Q: What does DFT-r2SCAN give for the MnP-type NiSi(010) / 7 atomic planes of N-terminated rock-salt TiN(111) / bcc W(110) junction (bottom-up layer order, 4:15:16 surface-cell ratio, up to 4.1% applied strain, close-packed rows parallel) (remark: an idealized interface; a lower structure may exist)?
A: The areal net Bader charge density of the lower NiSi slab is 7.5 e/nm², the TiN net Bader charge per unit interface area is -18.3 e/nm² and the net Bader charge per unit area of the upper W is 10.8 e/nm².